Formula	Space group	System	Functional	Remark	Result
cubic InIrLi2	F-43m	r²SCAN geometry	r2SCAN	-	ρ₀λ product (constant mean free path approximation) 11.5 ×10⁻¹⁶ Ω m²
AuCu3-type MgPd3	-	-	RPBE	not checked against measurements	ρ₀λ product (constant mean free path approximation) 8.49 ×10⁻¹⁶ Ω m²
orthorhombic AuClTe2	Cmcm	relaxed using the r2SCAN functional, a the shortest axis and b the longest	LAK	without dispersion, so weakly bound layers or chains may lie too far apart; its Fermi surface is small, so slight doping could change this greatly	product of bulk resistivity and electron mean free path for current along a, with constant mean free path 163 ×10⁻¹⁶ Ω m²; product of bulk resistivity and electron mean free path for current along b, with constant mean free path 4750 ×10⁻¹⁶ Ω m²; resistivity–mean free path product for transport along c, constant-λ approximation 221 ×10⁻¹⁶ Ω m²; ratio λ/⟨σ⟩ of mean free path to direction-averaged conductivity (constant λ) 276 ×10⁻¹⁶ Ω m²
Hf5Pd9P7	Amm2	r2SCAN structure, axes a < c < b	LAK	-	product of bulk resistivity and electron mean free path for current along a, with constant mean free path 42.6 ×10⁻¹⁶ Ω m²; product of bulk resistivity and electron mean free path for current along b, with constant mean free path 100 ×10⁻¹⁶ Ω m²; resistivity–mean free path product for transport along c, constant-λ approximation 43.9 ×10⁻¹⁶ Ω m²; ratio λ/⟨σ⟩ of mean free path to direction-averaged conductivity (constant λ) 53.3 ×10⁻¹⁶ Ω m²
orthorhombic Ge3NiY	Cmmm	relaxed using the r2SCAN functional, a the shortest axis and b the longest	LAK	-	product of bulk resistivity and electron mean free path for current along a, with constant mean free path 15.8 ×10⁻¹⁶ Ω m²; product of bulk resistivity and electron mean free path for current along b, with constant mean free path 57.9 ×10⁻¹⁶ Ω m²; resistivity–mean free path product for transport along c, constant-λ approximation 17.2 ×10⁻¹⁶ Ω m²; ratio λ/⟨σ⟩ of mean free path to direction-averaged conductivity (constant λ) 21.6 ×10⁻¹⁶ Ω m²
orthorhombic Cu4Sc3Si4	Immm	r²SCAN geometry, a < b < c setting	r2SCAN	-	product of bulk resistivity and electron mean free path for current along a, with constant mean free path 21.6 ×10⁻¹⁶ Ω m²; product of bulk resistivity and electron mean free path for current along b, with constant mean free path 25.4 ×10⁻¹⁶ Ω m²; resistivity–mean free path product for transport along c, constant-λ approximation 49.4 ×10⁻¹⁶ Ω m²; ratio λ/⟨σ⟩ of mean free path to direction-averaged conductivity (constant λ) 28.3 ×10⁻¹⁶ Ω m²
tetragonal LaPd2Si2	I4/mmm	-	PBEsol	not checked against measurements	product of bulk resistivity and electron mean free path for current along a, with constant mean free path 14.8 ×10⁻¹⁶ Ω m²; resistivity–mean free path product for transport along c, constant-λ approximation 8.49 ×10⁻¹⁶ Ω m²; ρλ averaged over directions at constant λ 11.9 ×10⁻¹⁶ Ω m²
AsCV2 MAX phase	-	r²SCAN geometry	r2SCAN	-	product of bulk resistivity and electron mean free path for current along a, with constant mean free path 13.6 ×10⁻¹⁶ Ω m²; resistivity–mean free path product for transport along c, constant-λ approximation 8.75 ×10⁻¹⁶ Ω m²; ratio λ/⟨σ⟩ of mean free path to direction-averaged conductivity (constant λ) 11.5 ×10⁻¹⁶ Ω m²
LuAgPb	P-62m	r2SCAN structure	LAK	-	product of bulk resistivity and electron mean free path for current along a, with constant mean free path 125 ×10⁻¹⁶ Ω m²; resistivity–mean free path product for transport along c, constant-λ approximation 54.9 ×10⁻¹⁶ Ω m²; ratio λ/⟨σ⟩ of mean free path to direction-averaged conductivity (constant λ) 87.5 ×10⁻¹⁶ Ω m²
CsCl-type AlPd	-	-	r2SCAN	not checked against measurements	ρ₀λ product (constant mean free path approximation) 8.11 ×10⁻¹⁶ Ω m²
monoclinic Ir2Y5	C2/c	crystal structure from r²SCAN, cell edges b, c, a in order of increasing length	PBEsol	-	ratio λ/⟨σ⟩ of mean free path to direction-averaged conductivity (constant λ) 27.5 ×10⁻¹⁶ Ω m²
tetragonal Cu2Si2Y	I4/mmm	r²SCAN geometry	HSE06	-	product of bulk resistivity and electron mean free path for current along a, with constant mean free path 17.4 ×10⁻¹⁶ Ω m²; resistivity–mean free path product for transport along c, constant-λ approximation 15.0 ×10⁻¹⁶ Ω m²; ratio λ/⟨σ⟩ of mean free path to direction-averaged conductivity (constant λ) 16.5 ×10⁻¹⁶ Ω m²
orthorhombic RuSiTi	Ima2	crystal structure from r2SCAN, cell edges c, a, b in order of increasing length	HSE06	-	product of bulk resistivity and electron mean free path for current along a, with constant mean free path 23.5 ×10⁻¹⁶ Ω m²; product of bulk resistivity and electron mean free path for current along b, with constant mean free path 80.5 ×10⁻¹⁶ Ω m²; resistivity–mean free path product for transport along c, constant-λ approximation 57.9 ×10⁻¹⁶ Ω m²; ratio λ/⟨σ⟩ of mean free path to direction-averaged conductivity (constant λ) 41.5 ×10⁻¹⁶ Ω m²
tetragonal Ag2Y	I4/mmm	r²SCAN geometry	r2SCAN	-	product of bulk resistivity and electron mean free path for current along a, with constant mean free path 16.1 ×10⁻¹⁶ Ω m²; resistivity–mean free path product for transport along c, constant-λ approximation 17.6 ×10⁻¹⁶ Ω m²; ratio λ/⟨σ⟩ of mean free path to direction-averaged conductivity (constant λ) 16.6 ×10⁻¹⁶ Ω m²
hexagonal AgScSn	P-62m	r²SCAN geometry	r2SCAN	-	product of bulk resistivity and electron mean free path for current along a, with constant mean free path 93.8 ×10⁻¹⁶ Ω m²; resistivity–mean free path product for transport along c, constant-λ approximation 43.9 ×10⁻¹⁶ Ω m²; ratio λ/⟨σ⟩ of mean free path to direction-averaged conductivity (constant λ) 68.0 ×10⁻¹⁶ Ω m²
ε-Au3In	-	a < b setting	r2SCAN + spin-orbit coupling	not checked against measurements	product of bulk resistivity and electron mean free path for current along a, with constant mean free path 8.72 ×10⁻¹⁶ Ω m²; product of bulk resistivity and electron mean free path for current along b, with constant mean free path 9.97 ×10⁻¹⁶ Ω m²; resistivity–mean free path product for transport along c, constant-λ approximation 11.1 ×10⁻¹⁶ Ω m²; ρλ averaged over directions at constant λ 9.84 ×10⁻¹⁶ Ω m²
LiPd2Sn	Fm-3m	-	HSE06	not checked against measurements; the lattice has imaginary phonons at 295 K in one or more functionals	ρ₀λ product (constant mean free path approximation) 8.31 ×10⁻¹⁶ Ω m²
hexagonal Al3Zr4	P6/mmm	-	PBEsol	not checked against measurements	product of bulk resistivity and electron mean free path for current along a, with constant mean free path 18.9 ×10⁻¹⁶ Ω m²; resistivity–mean free path product for transport along c, constant-λ approximation 11.3 ×10⁻¹⁶ Ω m²; ρλ averaged over directions at constant λ 15.4 ×10⁻¹⁶ Ω m²
hexagonal CaZn5	P6/mmm	-	PBEsol	not checked against measurements	product of bulk resistivity and electron mean free path for current along a, with constant mean free path 12.2 ×10⁻¹⁶ Ω m²; resistivity–mean free path product for transport along c, constant-λ approximation 10.9 ×10⁻¹⁶ Ω m²; ρλ averaged over directions at constant λ 11.7 ×10⁻¹⁶ Ω m²
B2 CuY	-	r²SCAN geometry	HSE06	-	ρ₀λ product (constant mean free path approximation) 11.4 ×10⁻¹⁶ Ω m²
LaI	P63/mmc	r2SCAN structure	LAK	the structure isn't fully relaxed; without dispersion, so weakly bound layers or chains may lie too far apart	product of bulk resistivity and electron mean free path for current along a, with constant mean free path 27.9 ×10⁻¹⁶ Ω m²; resistivity–mean free path product for transport along c, constant-λ approximation 100 ×10⁻¹⁶ Ω m²; ratio λ/⟨σ⟩ of mean free path to direction-averaged conductivity (constant λ) 36.8 ×10⁻¹⁶ Ω m²
L12 YPt3	Pm-3m	r2SCAN structure	LAK	-	ρ₀λ product (constant mean free path approximation) 10.9 ×10⁻¹⁶ Ω m²
tetragonal CoLaSi3	I4mm	r²SCAN geometry	PBEsol	-	product of bulk resistivity and electron mean free path for current along a, with constant mean free path 16.9 ×10⁻¹⁶ Ω m²; resistivity–mean free path product for transport along c, constant-λ approximation 20.0 ×10⁻¹⁶ Ω m²; ratio λ/⟨σ⟩ of mean free path to direction-averaged conductivity (constant λ) 17.8 ×10⁻¹⁶ Ω m²
Ta2AlC MAX phase	P63/mmc	-	r2SCAN	not checked against measurements	product of bulk resistivity and electron mean free path for current along a, with constant mean free path 10.2 ×10⁻¹⁶ Ω m²; resistivity–mean free path product for transport along c, constant-λ approximation 46.2 ×10⁻¹⁶ Ω m²; ρλ averaged over directions at constant λ 13.8 ×10⁻¹⁶ Ω m²